DFT results

* surface reaction SiH2Cl2* ⟶ SiH2Cl* + Cl* over Si-terminated MnP-type RhSi (011) (b < a < c) bearing 12.6 Si per nm² of precoverage, 1.58 nm² of surface per periodic cell: r²SCAN+rVV10//rev-vdW-DF2 (remark: the same calculation in rev-vdW-DF2 missed its lab check on clean surfaces' barriers; the search may have missed a lower arrangement of the layer) Ea from the adsorbed reactant 0.62 eV, transition-state energy referenced to the vapour-phase reactant 0.20 eV
* amorphous As2Se3, one He atom, at one cell's bottleneck, centred 2.47 Å from the nearest atom of the undisturbed glass, closest contact He to As 2.77 Å: r²SCAN on r²SCAN+rVV10 geometries (remark: not checked against measurements; a learned potential made the glass) percolation barrier for permeation through the glass, measured from the free gas 0.37 eV, ETS − E_min for diffusion (TS: highest point of the easiest path through the glass, min: lowest-energy site) 0.33 eV
* reactant complex of the gas-phase protolysis MoH2(EtCp)2 + HI → MoH(EtCp)2I + H2, 2S+1 = 1: ωB97X-D3(BJ) entropy difference ΔS vs. free reactants (298 K, 1 bar) -143.4 J/(mol K), q_Hirshfeld (first reactant fragment) 0.10 e
* intermediate of the gas-phase addition MoO2(acac)2 + BH3 → MoH(O)(BH2O)(acac)2, singlet, with both the old and the new bonds; acac: acetylacetonate: ωB97X-D3(BJ) entropy difference ΔS vs. free reactants (298 K, 1 bar) -163.0 J/(mol K), bond length d_Mo–B of the additional bond between the two reacting species 2.41 Å, bond order (Mayer) of the additional Mo···B bonding interaction between the reactants 0.27, q_Hirshfeld (first reactant fragment) 0.17 e
* monoclinic ZrO2 [P21/c], Al on Zr's site next to a vacancy of O, charge 0, spin 1/2, on the O site with 3 Zr at a mean 2.09 Å, about C1 symmetry, nucleus: O with 1 Al at 1.92 Å and 2 Zr at 2.04 to 2.07 Å, 3.7 Å from the atom with the most spin: PBEsol on HSE06 geometries (remark: the sign means little, as η is near 1) CQ(¹⁷O) 0.56 MHz
* initially clean Ir(100) after adsorption of 10.2 I atoms per nm², reaction HI(g) → I(surface) + 1/2 H2(g), simulation cell with a 1.18 nm² cross-section parallel to the surface: rev-vdW-DF2//r²SCAN+rVV10 (remark: r2SCAN+rVV10 missed its lab check; a rebuilt layer, which a real surface needn't reach) average reaction energy from zero to this coverage -1.34 eV
* pre-reaction complex of the gas-phase protolysis Ti(NH2)2Br2 + NH3 → Ti(NH2)3Br + HBr, 2S+1 = 1: ωB97M-V//ωB97X-D3(BJ) (remark: not checked against measurements) enthalpy relative to the separated reactants at 298 K -62.4 kJ mol⁻¹
* hydroxylated α-Al2O3(1-102) (4.1 terminal OH/nm², 4.1 bridging OH/nm²), C atom (in C2H6Al; bonded to 3 H and Al) of reacted AlMe3 (split into C2H6Al (on Al and O) and CH3 (on Al)), θ = 0.82 nm⁻²: r²SCAN on r²SCAN+rVV10 geometries (remark: other products may be lower) ground-state QTAIM charge of C -0.67 e, final-state partial charge on C from Bader analysis, including the charge of the core hole -1.37 e, increase in the adsorbate's Bader electron population with the core hole (an overestimate of the charge transfer) 0.14
* α-In2Se3-structured bilayer In2S3 with cation coordination 4-6-6-4 and site sequence AbBcA BaCcB from bottom to top, out-of-plane pressure of 8 GPa, stacking labeled bottom to top, anions in uppercase: rev-vdW-DF2 with spin-orbit coupling (remark: not checked against measurements; a layer's own planes slip at some shifts, so it may keep its form only by symmetry) calculated band gap Eg 0.4 eV
* MgZnO2 [Pmc21], Ta on Mg's site, an ordered alloy: HSE06 emission linewidth at 300 K for hole capture by the +2 charge state 0.75 eV
* O* + HCl* → Cl* + OH* on Ni(111): optB88-vdW//rev-vdW-DF2 (remark: not checked against measurements) reaction energy E_rxn, non-interacting separate adsorbates -1.44 eV
* Ge, substitutional gold impurity (Au_{Ge}), at the measured lattice, charge -2, spin 1/2, about Cs symmetry, nucleus: Ge with 3 Ge at 2.41 to 2.46 Å and 1 Au at 2.42 Å, 3.89 Å from the atom with the most spin, mean of 2 alike: DD-PBE0 on HSE06 geometries (remark: sensitive to the k-mesh; the isotropic part lacks core polarization) isotropic component of the germanium-73 hyperfine tensor -13.8 MHz, anisotropic ⁷³Ge hyperfine coupling constant b (A∥ = a + 2b) -2.09 MHz
* H_i in the interfacial region of SiO2 on Si(110), depth of 4.4 Å in amorphous SiO2 from interface 1, 1 O neighbor(s) in charge state +1, 1 Si neighbor(s) in charge state -1: HSE06 (remark: one site in one model; shallow levels aren't counted; its rebonding leaves an atom further out short of a bond; its depth differs with its charge) stable charge state q for EF = EV (Si) 1 e, q at EF = E_CBM of Si -1 e
* amorphous GaZnO_x (Ga/Zn = 1/5), Zn atom (bonded to 4 O; 2.14 Å from the defect) at an O vacancy (charge +2; the missing O was bonded to 1 Ga and 2 Zn; nearest metals Ga at 1.8 Å, Zn at 2.1 Å, Zn at 2.5 Å, Zn at 3.2 Å and Zn at 3.6 Å): r2SCAN (remark: not checked against measurements; a learned potential made the glass; without the cell's charged background, about 0.2 eV higher per unit of positive charge; with the core hole its sign may differ) Zn 1s XPS binding energy shift (initial-state approximation) referenced to the mean of all Zn sites in the defect-free film 0.50 eV, initial-state Zn 1s core-level binding energy shift relative to the same atom in the defect-free structure 0.95 eV
* the aqueous equilibrium [WO3(OH)]⁻ + C2H4O3 ⇌ [WO2(C2H2O3)(OH)]⁻ + H2O, ligand, in any protonation state: glycolate: r²SCAN-D4/SMD//B3LYP-D4 with no outer waters (remark: not checked against measurements, and ωB97M-V/SMD's mean absolute error on binding constants is 9.3 log units) log10(Keq) at T = 25 °C 6.8
* rutile SnO2, cobalt incorporated on the tin sublattice (Co_{Sn}), charge +1, spin 1, about C2v symmetry, nucleus: Sn with 6 O at 2.06 to 2.09 Å, 3.15 Å from the atom with the most spin, mean of 2 alike: r²SCAN on HSE06 geometries (remark: the ground state is unsure; the isotropic part lacks core polarization) isotropic ¹¹⁹Sn hyperfine coupling constant A_iso 61.7 MHz, ¹¹⁹Sn dipolar hyperfine coupling T (A∥ = a_iso + 2T) -0.20 MHz
* the reaction Si(CH3)3(N(C(CH3)(NCH(CH3)2))(CH(CH3)2))* → Si(CH3)2(N(C(CH3)(NCH(CH3)2))(CH(CH3)2))* + CH3* on Co(0001): optB88-vdW//rev-vdW-DF2 (remark: not checked against measurements) reaction energy E_rxn, non-interacting separate adsorbates -0.72 eV
* bare w-ZnO(10-10), Zr atom (in C9H17N2Zr; bonded to 2 N and 5 C, and to 2 O of the surface) of the adsorbed product of the step ZrCp(NMe2)3 → Zr(C5H5)(NMe2)2* + NMe2*, θ = 0.75 nm⁻²: HSE06 ΔSCF on r²SCAN+rVV10 geometries (remark: its lab check passed, but had no case like this; its calibration, in a metal, may not carry over; the product may have lower forms; less sure for a transition metal in a compound) BE(Zr 3d5/2) relative to E_vac of the surface prior to adsorption (single-line experimental calibration) 187.04 eV
* the reaction TiCpCl3* + Si* → TiCpCl2* + SiCl* on Si-terminated TiSi(210) (axes b < c < a): rev-vdW-DF2 (remark: the saddle is only one stage's, and another may be higher; DFT didn't follow the whole path) dTS(Ti-Cl), breaking bond 2.98 Å, Cl-Si bond length in the transition state (forming bond) 2.25 Å, rigid-slab imaginary frequency at the first-order saddle point, given as a positive number 46 cm^-1, total net Bader charge of the adsorbed species in the TS geometry -0.60 e, zero-point energy correction to the forward activation energy 0.00 eV
* SiC [P63mc], carbon recoil atom, polytype 4H, PKA site: one of the inequivalent sites, coordination: 4 Si, cell: 192 atoms, 0 K, recoil angle: ~3° to [10-10] and 59° to a bonded neighbor's direction, impact parameter: 0.7 Å to Si at 3.5 Å along the recoil axis, recoil energy: 32.6 eV, one trajectory: r²SCAN molecular dynamics E_kin of the PKA at 270.34 fs 0.12 eV
* bulk CuCl [F-43m], etch reaction CuCl(s) + THF(g) → CuCl(THF)(g): r²SCAN+rVV10 ΔE_overall per atom removed 1.00 eV
* c-BN, carbon–oxygen complex (C_{B}–O_{N}), charge -1, spin 1/2, about Cs symmetry, nucleus: B with 4 N at 1.55 to 1.61 Å, 2.6 Å from the atom with the most spin, mean of 2 alike: HSE06 (remark: in a test radical the isotropic part was over 25% off the all-electron value) isotropic component of the boron-11 hyperfine interaction 19.6 MHz, b(¹¹B) (A∥ = a + 2b) 2.20 MHz
* amorphous mixed oxide of indium, gallium and zinc in the atomic proportions 2:1:3, Zn atom (bonded to 4 O; 2.79 Å from the defect) at an O vacancy (charge 0; the missing O was bonded to 3 In and 1 Zn; nearest metals In at 1.9 Å, Zn at 2.3 Å, In at 2.4 Å, In at 2.5 Å and Zn at 2.8 Å): HSE06 on r²SCAN geometries (remark: such values missed their lab check; a learned potential made the glass; it may ionize in a larger cell) ⁶⁷Zn C_Q 21.5 MHz
* alpha-SnO [P4/nmm], In on Sn's site next to N on O's site, charge -1, Cs symmetry, local vibrational mode: the 2nd highest of 2, mainly a stretch of Sn-N: PBEsol at r²SCAN's lattice (remark: its lab check passed, but had no case like this; may lie within the host's longitudinal optical band) harmonic vibrational frequency 540 cm^-1